Calculated properties

| crystal | symmetry | theory | result |
|---|---|---|---|
| La6 Pd13 Zn4 | Im-3m | r2SCAN meta-GGA | interband ε2 (3 eV) 13; interband ε2 (5 eV) 7.8 |
| Ba2 Cu1 Pd4 Sn3 | P-4m2 | r2SCAN meta-GGA | interband ε2 (0.5 eV) 74; interband ε2 (0.75 eV) 47; interband ε2 (1 eV) 23; interband ε2 (1.25 eV) 17; interband ε2 (1.5 eV) 13; interband ε2 (2 eV) 9.5 |
| Ca2Pd4GeSb3 | P-4m2 | r2SCAN meta-GGA | interband ε2 (0.5 eV) 61; interband ε2 (0.75 eV) 41; interband ε2 (1 eV) 30; interband ε2 (1.25 eV) 21; interband ε2 (1.5 eV) 16; interband ε2 (2 eV) 8.0 |
| NiAuIn2 | P-3m1 | r2SCAN meta-GGA | interband ε2 (0.5 eV) 36; interband ε2 (0.75 eV) 38; interband ε2 (1 eV) 31; interband ε2 (1.25 eV) 20; interband ε2 (1.5 eV) 16; interband ε2 (2 eV) 16 |
| B1 Hf6 Sb2 | P-62m | r2SCAN meta-GGA | interband ε2 (3 eV) 11; interband ε2 (5 eV) 8.3 |
| NbW4Mo3 | Pmmm | r2SCAN meta-GGA | interband ε2 (0.5 eV) 34; interband ε2 (0.75 eV) 26; interband ε2 (1 eV) 27; interband ε2 (1.25 eV) 30; interband ε2 (1.5 eV) 31; interband ε2 (2 eV) 26 |
| Ga6 Y1 Zr2 | P6/mmm | r2SCAN meta-GGA | interband ε2 (0.5 eV) 22; interband ε2 (0.75 eV) 22; interband ε2 (1 eV) 29; interband ε2 (1.25 eV) 28; interband ε2 (1.5 eV) 25; interband ε2 (2 eV) 20 |
| Ca1 In5 Ru1 | P4/mmm | r2SCAN meta-GGA | interband ε2 (3 eV) 14; interband ε2 (5 eV) 5.5 |
| In1 Rh6 Y5 | Immm | r2SCAN meta-GGA | interband ε2 (3 eV) 9.9; interband ε2 (5 eV) 11 |
| La1 Se6 Sr5 | C2/m | r2SCAN+rVV10 | interband ε2 (0.5 eV) 0.21; interband ε2 (0.75 eV) 0.08; interband ε2 (1 eV) 0.25; interband ε2 (1.25 eV) 0.61; interband ε2 (1.5 eV) 0.27; interband ε2 (2 eV) 0.21 |
| Ni3 Rh1 Ti3 | P63/m | r2SCAN meta-GGA | interband ε2 (0.5 eV) 57; interband ε2 (0.75 eV) 42; interband ε2 (1 eV) 33; interband ε2 (1.25 eV) 32; interband ε2 (1.5 eV) 31; interband ε2 (2 eV) 30 |
| O6 Pt2 Y1 | P-31m | r2SCAN meta-GGA | interband ε2 (3 eV) 2.2; interband ε2 (5 eV) 5.9 |
| Ca3 Ga1 Mg1 | Pm-3m | r2SCAN meta-GGA | interband ε2 (3 eV) 7.0; interband ε2 (5 eV) 3.2 |
| Zr5In3Se | P63/mcm | r2SCAN meta-GGA | interband ε2 (0.5 eV) 48; interband ε2 (0.75 eV) 36; interband ε2 (1 eV) 24; interband ε2 (1.25 eV) 25; interband ε2 (1.5 eV) 26; interband ε2 (2 eV) 17 |
| Ga3 La3 Ru2 | C2/m | r2SCAN meta-GGA | interband ε2 (3 eV) 15; interband ε2 (5 eV) 7.4 |
| Ga1 La1 Si1 Y1 | Amm2 | r2SCAN meta-GGA | interband ε2 (3 eV) 15; interband ε2 (5 eV) 8.0 |
| Ir1 Pt1 Zn1 Zr1 | I-4m2 | r2SCAN meta-GGA | interband ε2 (0.5 eV) 10; interband ε2 (0.75 eV) 14; interband ε2 (1 eV) 14; interband ε2 (1.25 eV) 12; interband ε2 (1.5 eV) 18; interband ε2 (2 eV) 22 |
| Ta3Be2 | P4/mbm | r2SCAN meta-GGA | interband ε2 (3 eV) 13; interband ε2 (5 eV) 11 |
| Al2 Mg1 Zn1 | I-4m2 | r2SCAN meta-GGA | interband ε2 (0.5 eV) 95; interband ε2 (0.75 eV) 64; interband ε2 (1 eV) 55; interband ε2 (1.25 eV) 40; interband ε2 (1.5 eV) 34; interband ε2 (2 eV) 33 |
| Hf1 Si2 Zr2 | P4/mbm | r2SCAN meta-GGA | interband ε2 (3 eV) 13; interband ε2 (5 eV) 12 |
| tetragonal CeC2 | I4/mmm | r2SCAN meta-GGA | interband ε2 (3 eV) 3.3; interband ε2 (5 eV) 2.7 |
| ZrTi2Rh | Immm | r2SCAN meta-GGA | interband ε2 (3 eV) 13; interband ε2 (5 eV) 12 |
| Hf3TiP4 | P3m1 | r2SCAN meta-GGA | interband ε2 (0.5 eV) 49; interband ε2 (0.75 eV) 42; interband ε2 (1 eV) 35; interband ε2 (1.25 eV) 30; interband ε2 (1.5 eV) 25; interband ε2 (2 eV) 19 |
| Rh2 Sc1 Si1 | Cmcm | r2SCAN meta-GGA | interband ε2 (0.5 eV) 39; interband ε2 (0.75 eV) 33; interband ε2 (1 eV) 18; interband ε2 (1.25 eV) 15; interband ε2 (1.5 eV) 14; interband ε2 (2 eV) 21 |
| Y3PtGa5 | P-62m | r2SCAN meta-GGA | interband ε2 (3 eV) 19; interband ε2 (5 eV) 9.1 |
| Y6C2O | C2/m | r2SCAN+rVV10 | interband ε2 (3 eV) 6.8; interband ε2 (5 eV) 4.1 |
| Cu3 Ge1 | Pm-3m | r2SCAN meta-GGA | interband ε2 (3 eV) 8.3; interband ε2 (5 eV) 7.3 |
| Ir1 Nb1 Si1 | P21/m | r2SCAN meta-GGA | interband ε2 (3 eV) 18; interband ε2 (5 eV) 11 |
| H2 Na2 Pd1 | I4/mmm | r2SCAN meta-GGA | interband ε2 (0.5 eV) 0.00; interband ε2 (0.75 eV) 5.6; interband ε2 (1 eV) 17; interband ε2 (1.25 eV) 12; interband ε2 (1.5 eV) 10; interband ε2 (2 eV) 8.3 |
| Ni2 Si3 Ti3 | Cmcm | r2SCAN meta-GGA | interband ε2 (3 eV) 13; interband ε2 (5 eV) 10 |
| Mo1 Pt3 | I4/mmm | r2SCAN meta-GGA | interband ε2 (0.5 eV) 42; interband ε2 (0.75 eV) 43; interband ε2 (1 eV) 50; interband ε2 (1.25 eV) 39; interband ε2 (1.5 eV) 37; interband ε2 (2 eV) 51 |
| B4 Ca1 Ni4 | P42/n | r2SCAN meta-GGA | interband ε2 (3 eV) 9.4; interband ε2 (5 eV) 6.6 |